Computed values

Crystal	Symmetry	Method	Result
Sr4Y2Fe6O15	Fmm2	r2SCAN+U	dNN(Fe–O) 1.84 Å; dNN(Y–O) 2.30 Å; dNN(Sr–O) 2.54 Å
Ga2AsS4	P4/nnc, No. 126	r²SCAN	dNN(Ga–S) 2.28 Å; dNN(As–S) 2.62 Å
InAu5Ag	C2/c, No. 15	r²SCAN	dNN(Ag–Au) 2.72 Å; dNN(Au–In) 2.76 Å; nearest-neighbour spacing d(Au–Au) 2.79 Å
InMoSc2C	P4/mmm, No. 123	r²SCAN	dNN(Mo–C) 2.06 Å; dNN(Sc–C) 2.28 Å; dNN(Sc–In) 3.08 Å
Ag2PdSr6	P2_1/c, No. 14	r²SCAN	dNN(Sr–Pd) 2.97 Å; dNN(Sr–Ag) 3.27 Å
InZnPbBr5	C2/c, No. 15	r2SCAN+rVV10	dNN(Zn–Br) 2.41 Å; dNN(Pb–Br) 2.91 Å; dNN(In–Br) 3.09 Å
Pt2CoSc	P4/mmm, No. 123	r²SCAN	dNN(Co–Pt) 2.75 Å; dNN(Sc–Pt) 2.75 Å
PuHIBr	R3m, No. 160	r2SCAN+rVV10	dNN(Pu–H) 2.31 Å; dNN(Pu–Br) 2.99 Å; dNN(H–I) 3.15 Å
Au5SrSi2	Immm, No. 71	r²SCAN	dNN(Au–Si) 2.40 Å; dNN(Sr–Si) 3.39 Å
Sn2Sr5Te2	Cmce, No. 64	r2SCAN+rVV10	nearest-neighbour spacing d(Sn–Sn) 2.99 Å; dNN(Sr–Te) 3.40 Å; dNN(Sr–Sn) 3.43 Å
Zn2Au4Ca3	C2/m, No. 12	r²SCAN	dNN(Au–Zn) 2.57 Å; dNN(Ca–Au) 3.04 Å
ordered Mg1.5Zn0.5Ag	Cmmm, No. 65	r²SCAN	dNN(Mg–Zn) 2.84 Å; dNN(Mg–Ag) 2.85 Å